WPt2Cu in Pmmm | DFT-HSE06 | bulk elastic modulus 267 GPa
hexagonal Ta$_{3}$B$_{2}$S in P6$_{3}$/mmc | MACE-MPA-0 (machine-learned potential) | bulk elastic modulus 240 GPa